Within one-shot HSE06 on r²SCAN+rVV10 orbitals and geometries, a free-standing Hf0.5Zr0.5O2 slab (parent phase: monoclinic P21/c, orientation: (100), cation layers: 6) (cations ordered in alternating Hf and Zr planes, 1 HCl per surface, in-plane cell area 27 Å²) (remark: not checked against measurements) is found to have a surface energy (mean of both faces, relative to the crystal and free HCl at 0 K) of 0.65 J/m², an energy relative to the bulk monoclinic (P21/c) phase and free HCl at 0 K of 186.0 meV per cation and an energy change from the bare film (per HCl taken up, negative if favorable) of -1.826 eV.

Within RPBE//rev-vdW-DF2, CH* → C* + H* on the Si-terminated (111) surface of NiSi2 is found to have an activation barrier from the adsorbed reactant of 1.71 eV.

Within r²SCAN, an N dangling bond (backed by two Si and one Al) near the interface of Si3N4 on the polar faces of Al0.25Ga0.75N (1.1 Å into the amorphous Si3N4 from interface 1, the metal face, (0001), of Al0.25Ga0.75N against Si3N4) (remark: one site in one model; the glass itself may hold the carrier; the carrier is trapped on other atoms nearby; the same calculation in HSE06 missed its lab check) is found to have a transition level above valence band of Al0.25Ga0.75N (0/-1) of 0.91 eV.

the gas-phase dissociation Ge(O)H2⁺ → GeH2⁺ (as loosely held pieces) + O was studied in ωB97M-V//ωB97X-D3(BJ) (remark: not checked against measurements; unsure, as CCSD(T) disagrees; the ion is at best metastable), where its dissociation energy at 0 K equals 3.41 eV.

Within r²SCAN+rVV10, a free-standing HfO2 slab (parent phase: monoclinic P21/c, orientation: (-101), cation layers: 8) (bare slab subjected to a biaxial strain of -1.5%) (remark: not checked against measurements) is found to have a spacing between cation layers 1 and 2 (counted from the surface, mean of both faces) of 1.895 Å, a spacing between cation layers 2 and 3 (counted from the surface, mean of both faces) of 2.036 Å, a spacing between cation layers 3 and 4 (counted from the surface, mean of both faces) of 2.037 Å and a spacing between cation layers 4 and 5 (counted from the surface, mean of both faces) of 2.001 Å.

Within r²SCAN+rVV10, a shorted MIM capacitor with Mo(110) electrodes and a tetragonal (P42/nmc) Hf0.5Zr0.5O2(100) dielectric (8 cation planes thick, ordered alloy, clamped to the polar phase's lattice, pseudocubic indices, fourfold axis in the plane along the polar phase's long axis, bcc Mo strained to fit the film, abrupt single-domain model, at the narrower of its two interfaces) (remark: not checked against measurements) is found to have an areal density of contacts from the film's O to the electrode's Mo of 16.4 per nm², a shortest length of contacts from the film's O to the electrode's Mo of 2.11 Å, a mean length of contacts from the film's O to the electrode's Mo of 2.17 Å, an areal density of contacts from the film's Hf to the electrode's Mo of 15.1 per nm², a shortest length of contacts from the film's Hf to the electrode's Mo of 2.91 Å and a mean length of contacts from the film's Hf to the electrode's Mo of 3.39 Å.

Mo(N(CH3)2) adsorbed on Mo(110) precovered with 10.7 O per nm² (1.12 nm² cell) was studied in r²SCAN+rVV10//rev-vdW-DF2 (remark: the same calculation in rev-vdW-DF2 missed its lab check on clean surfaces; the layer rearranges into a higher form than its reference, and a lower one may exist; the layer has a lower arrangement that the search missed), where its formation energy (against Mo(s), CH4(g), NH3(g) and H2(g)) equals 2.24 eV and its change in adsorption energy from the clean surface (positive if weaker) equals 0.25 eV.

Within B2GP-PLYP-D3(BJ)//ωB97X-D3(BJ), the gas-phase dissociative electron attachment e⁻ + Al(SH) → Al⁻ + SH (remark: not checked against measurements) is found to have a thermochemical threshold energy at 0 K of 3.56 eV.

The reaction [C2H3O2]* + Mo(NtBu)2(NMe2)2 → NMe2* + [C2H3O2]Mo(NtBu)2(NMe2)* (Mo(NtBu)2(NMe2)2 = bis(tert-butylimido)bis(dimethylamido)molybdenum) at a full inhibitor layer of acetic acid (bound by AcOH → C2H3O2* + ½ H2; 7.4 per nm²), less one molecule per cell, on clean tungsten (110) surface (A = 1.48 nm² per cell) was studied in optB88-vdW//r²SCAN+rVV10 (remark: not checked against measurements; from a constrained structure, not a true saddle), where its transition-state energy (relative to the separated reactants) equals 4.23 eV and its activation barrier (from the adsorbed state) equals 5.05 eV.

Within DD-r²SCAN, interstitial C in alpha-Al2O3 in R-3c (net spin 0 μB at charge +2 and 1 μB at charge +1, in a metastable form at charge +2) (remark: the same atoms are lower as another defect; one charge is never the lowest (negative U); from an extrapolated curve; such barriers missed their lab check, and real ones can be far lower) is found to have a classical capture barrier from the configuration-coordinate curves (electron capture at charge +2) of 0.01 eV.

Within r²SCAN, a Ga atom (bonded to 4 O; 3.03 Å from the defect) at an O vacancy holding one H (charge -1; as H on metal; the missing O was bonded to 2 In and 2 Zn; nearest metals Zn at 1.7 Å, Zn at 1.9 Å, In at 2.7 Å, In at 2.7 Å and Ga at 3.2 Å) in amorphous InGaZnO4 (cooled at 270 K/ps) (remark: such values missed their lab check; a learned potential made the glass; metals trap two of the electrons, and in HSE06 such forms are almost never as stable as charge +1; includes a lasting rearrangement of the glass) is found to have a quadrupole coupling C_Q of ⁷¹Ga of 14.5 MHz and a field-gradient asymmetry η of 0.84.

Within DLPNO-CCSD(T)/CBS//B3LYP-D4 plus ωB97M-V/SMD solvation, the aqueous cleavage of the Si-Si bond of SiH2(SiH3)-SiH3 (a cluster model of silicon) by water (3 further explicit waters, in pure water, direct path with no adduct) (remark: this method missed its lab check) is found to have a Gibbs energy of the reactant complex relative to the separated reactants (25 °C) of 21.8 kJ/mol, a Gibbs energy of the transition state relative to the separated reactants (Si-O forms, Si-Si breaks and 4 H transfers, 25 °C) of 151.0 kJ/mol and a Gibbs energy of the product complex relative to the separated reactants (25 °C) of -37.1 kJ/mol.

Within HSE06, an N dangling bond (backed by three Ga) near the interface of SiO2 on GaN(1-100) (1.0 Å deep in GaN, measured from interface 1) (remark: one site in one model) is found to have a net spin moment (charge state 0) of 1 μB, a length of the N atom's shortest bond, to Ga (charge state 0) of 1.917 Å, an intrinsic atomic orbital (IAO) charge of the N atom (charge state 0) of -0.57 e and a largest Hirshfeld spin of one atom, on N (charge state 0) of 0.78 μB.

Within HSE06, LuPt2Si in Pnma (r2SCAN structure, axes c < b < a) is found to have a mean Fermi velocity of 5.02 ×10⁵ m/s.

Within r²SCAN, O at the Ir(111)/TiN(001) coincidence interface (1.02 nm² of interface per solute atom, surface cell ratio 16:11, relative rotation 4.3°, residual TiN strain 3.6% / 0.3%) (remark: this method missed its lab check; an idealized interface, with no sites tried inside the TiN) is found to have a Rice-Wang change in the work of separation per solute atom (negative if embrittling) (solute on the TiN fracture surface) of -2.43 eV and a change in the work of separation per area (solute on the TiN fracture surface) of -0.38 J/m².

Within rev-vdW-DF2, complex of Mo_S and an adjacent in-plane V_S in a free-standing 2H-phase MoS2 monolayer (remark: not checked against measurements) is found to have a binding energy (positive if they attract) (between neutral defects) of 0.61 eV.

Within r²SCAN+rVV10, HfCl4 adsorbed on fluorinated anatase TiO2(101), with 5.2 terminal F and 5.2 bridging F per nm² (coverage 0.86 per nm², intact) (remark: not checked against measurements) is found to have an adsorption energy (negative if bound) of -0.55 eV.

C2H5-precovered (4.7 nm⁻²), Al-terminated RuAl(100) with adsorbed RuO4 (in-plane cell area 1.07 nm²) was studied in r²SCAN+rVV10//rev-vdW-DF2 (remark: the same calculation in rev-vdW-DF2 missed its lab check on clean surfaces; the layer rearranges into a higher form than its reference, and a lower one may exist; the surface itself rearranges), where its change in adsorption energy from the clean surface (positive if weaker) equals 1.34 eV.

Within r²SCAN ΔSCF on r²SCAN+rVV10 geometries, a Si atom (in C3H9Si; bonded to 3 C, and to O of the surface) of the adsorbed product of the step O-H* + SiMe3(NMe2) → O-SiMe3* + HNMe2 on OH-terminated MgO(111) with a bridging OH density of 13.1 nm⁻² (coverage 1.09 × 10¹⁴ cm⁻²) (remark: not checked against measurements; the product may have lower forms) is found to have a core-level Si 2p3/2 binding-energy shift (relative to Si bonded to N and 3 C in gaseous SiMe3(NMe2)) of -1.67 eV, an initial-state part of the Si 2p3/2 shift (relative to Si bonded to N and 3 C in gaseous SiMe3(NMe2)) of -0.92 eV and a final-state (screening) part of the Si 2p3/2 shift (relative to Si bonded to N and 3 C in gaseous SiMe3(NMe2)) of -0.75 eV.

Within RPBE//rev-vdW-DF2, cyclo-CH2CH2CH2CH2CH2CH adsorbed on Rh(111) (remark: the same calculation in rev-vdW-DF2 missed its lab check) is found to have a formation energy (against CH4(g) and H2(g)) of 5.90 eV.

Within ωB97M-V/SMD//B3LYP-D4, Si–O bond cleavage in Si(OH)3-OSiH3 (a cluster model of SiO2) by HF in aqueous solution (2 extra explicit H2O, [etchant] = 1 M, associative pathway) (remark: this method missed its lab check; the change with temperature is unreliable) is found to have a Gibbs energy barrier at 80 °C (largest rise from the reactants or any minimum reached first) of 73.1 kJ/mol and a log10 of the Eyring rate per bond in s⁻¹ (80 °C, 1 mol/L of etchant) of 2.0.

A surface Si atom (bonded to 3 O and C; 2.7 Å below the adsorbate-free surface's top heavy atom) beside reacted XeF2 (split into Xe (with no bond to the surface), CH3F (with CH3 from the slab, with no bond to the surface) and F (on Si)) on CH3-terminated amorphous SiO2 (4.1 Si-CH3 nm⁻²) (coverage 0.69 × 10¹⁴ cm⁻²) was studied in r²SCAN on r²SCAN+rVV10 geometries (remark: one small patch, and a learned potential made the glass; other products may be lower), where its Bader charge of Si (ground state) equals 3.12 e and its Bader charge of Si (with the core hole, counting its charge) equals 3.00 e.

An O atom (neighbours Ga at 1.82 Å (which has 3 O), Ga at 1.93 Å (4 O), Zn at 2.11 Å (4 O); 1.92 Å from the defect) at an O vacancy (charge +1; the missing O was bonded to 3 Ga; nearest metals Ga at 1.7 Å, Ga at 1.8 Å, Ga at 1.9 Å, Zn at 3.5 Å and Zn at 3.5 Å) in amorphous In-Ga-Zn oxide (In:Ga:Zn = 1:3:2) was studied in HSE06 on r²SCAN geometries (remark: not checked against measurements; a learned potential made the glass; this form is never the stable one in HSE06), where its isotropic ¹⁷O hyperfine coupling equals -58.8 MHz, its principal ¹⁷O hyperfine value (smallest in size) equals -42.2 MHz, its principal ¹⁷O hyperfine value (middle in size) equals -43.1 MHz and its principal ¹⁷O hyperfine value (largest in size) equals -91.0 MHz.

Within r²SCAN, an additional calcium atom in the amorphous InGaZnO4 matrix (q = +2 e, averaged over the simulation cells) (remark: a learned potential made the glass) is found to have a Bader charge of Ca (at the start of migration) of 1.61 e, a net spin moment (at the start of migration) of 0 μB, a distance from Ca to its nearest atom (at the start of migration) of 2.25 Å and a strain energy of the glass (at the start of migration) of 2.89 eV.

A surface N atom (bonded to 2 H and Si, and to B of the adsorbate; donating an H bond to N; level with the adsorbate-free surface's top heavy atom) beside intact adsorbed BF3 on β-Si3N4(0001) with 6.0 NH2 and 6.0 NH per nm² (coverage 0.67 per nm²) was studied in HSE06 ΔSCF on r²SCAN+rVV10 geometries (remark: its lab check passed, but had no case like this), where its core-level N 1s binding energy (from the vacuum level of the adsorbate-free surface, calibrated to one measured line) equals 403.65 eV and its core-level N 1s binding-energy shift (relative to the substrate's own line) equals 3.21 eV.

Within ωB97M-V/SMD//B3LYP-D4, Ge–Si bond cleavage in Ge(SiH3)(OH)2-SiH3 (a cluster model of SiGe) by HCl in aqueous solution (reactants plus 3 explicit H2O, preformed etchant complex conc. 1 M, direct non-adduct route) (remark: this method missed its lab check; ωB97M-V's barriers for Ge and SiGe are far above those from measured etch rates) is found to have a gas-phase electronic part of the Gibbs energy barrier at 25 °C of 158.3 kJ/mol, a continuum solvation part of the Gibbs energy barrier at 25 °C of -5.1 kJ/mol, a zero-point part of the Gibbs energy barrier at 25 °C of -6.5 kJ/mol, a thermal enthalpy part of the Gibbs energy barrier at 25 °C of -5.2 kJ/mol and an entropic (-TΔS) part of the Gibbs energy barrier at 25 °C of 10.3 kJ/mol.

gaseous MoCl4(PMe3)2 (name: tetrachlorobis(trimethylphosphine)molybdenum) was studied in ωB97X-D3(BJ), where its largest Cl-Mo-P angle equals 93 degrees and its P-Mo-P angle equals 175 degrees.

gaseous Co(MeCp)(CO)2 (name: dicarbonyl(methylcyclopentadienyl)cobalt) was studied in binary-encounter-Bethe (BEB) theory on Hartree-Fock orbitals with an ωB97M-V threshold (remark: not checked against measurements; its ionization threshold is unsure; Hartree-Fock's electronic state may differ from DFT's), where its total electron-impact ionization cross section at 8 eV equals 0.139 Å², its total electron-impact ionization cross section at 10 eV equals 0.629 Å², its total electron-impact ionization cross section at 12 eV equals 1.28 Å², its total electron-impact ionization cross section at 15 eV equals 2.50 Å², its total electron-impact ionization cross section at 20 eV equals 5.78 Å² and its total electron-impact ionization cross section at 30 eV equals 12.0 Å².

Within RPBE on rescaled r²SCAN geometries, a freestanding (100) thin film (t = 2.41 nm) of cobalt silicide (CoSi) in P213, No. 198 (thickness: 44 atomic layers, termination on both faces: Co/Si cut 0.87 Å above the next Co/Si layer, temperature: 300 K, current direction: more conductive in-plane <100>) (remark: not checked against measurements; functionals differ widely on its moments) is found to have a ballistic conductance per width of 5.46 G₀/nm, a ballistic conductance per cross-sectional area of 0.173 ×10¹⁵ S/m², a ratio to the bulk's ballistic conductance per area of 2.29, a ratio to the bulk's conductivity (at the same constant relaxation time) of 2.00 and a share of the ballistic conductance in the majority spin channel of 58 %.

formation of a rearranged TiH2(SH)⁺ ion via e⁻ + TiH3(SH) → TiH2(SH)⁺ + H + 2e⁻ in the gas phase was studied in ωB97M-V//ωB97X-D3(BJ) (remark: not checked against measurements; unsure, as CCSD(T) disagrees), where its thermochemical threshold energy at 0 K equals 9.37 eV.

Within r²SCAN, an In atom (bonded to 6 O; 3.75 Å from the defect) at an O vacancy (charge 0; the missing O was bonded to 4 In; nearest metals In at 1.8 Å, In at 2.2 Å, In at 2.9 Å, In at 3.0 Å and In at 3.1 Å) in amorphous form of In2O3 (remark: such values missed their lab check, which had only other elements; a learned potential made the glass; it may ionize in a larger cell; includes a lasting rearrangement of the glass) is found to have a quadrupole coupling C_Q of ¹¹⁵In of -158 MHz and a field-gradient asymmetry η of 0.61.

Within r²SCAN+rVV10, the reaction RuO4 → RuO3* + O* at a full inhibitor layer of ethanethiol (bound by EtSH → C2H5S* + ½ H2; 6.3 per nm²) on clean ruthenium (0001) surface (A = 1.57 nm² per cell) (remark: the inhibitors move aside, over an unknown barrier) is found to have a Bader charge of the reacting O atom at the transition state of -0.94 e.